Computed values

Within rev-vdW-DF2, Sr2BiTaO6 in Pmm2 is found to have a density of 6.521 g/cm³, a mean distance to the nearest neighbour of 2.103 Å, a lattice constant a of 3.985 Å, a lattice constant b of 7.762 Å, a lattice constant c of 5.444 Å and a mean distance from the Sr site to its 6 nearest neighbours of 2.697 Å.

Within HSE06@PBE, a freestanding sheet of bismuth telluride (Bi2Te3) (+1% biaxial strain in its plane) is found to have an electron affinity of 4.48 eV.

Within PET-OMat-S+D3(BJ) (machine-learned potential), CaPb2I6 in P3m1, no. 156 (-0.75% biaxial strain in the (0001) plane) is found to have a volume of 40.7 Å³/atom.

Within PET-OMAD-S (machine-learned potential), AlIn2Sc3N6 in P3m1, no. 156 is found to have a bulk modulus of 191 GPa.

PX-phase lead titanate (-0.75% biaxial strain in the (001) plane) was studied in PBE, where its electron effective mass equals 1.07 m_e.

Within PET-OMat-S (machine-learned potential), ordered Cd0.5Hg0.5Se in P3m1, no. 156 (-1.5% uniaxial strain along [1-100]) is found to have a volume of 30.2 Å³/atom.

Within vdW-DF, Zr2NbCN2 in P-3m1 (on the lattice of Zr2VCN2) is found to have a density of states within about 0.2 eV of the Fermi level of 0.309 states/eV per atom.

Within r2SCAN, orthorhombic perovskite calcium manganite (no spin) is found to have a volume of 10.1 Å³/atom.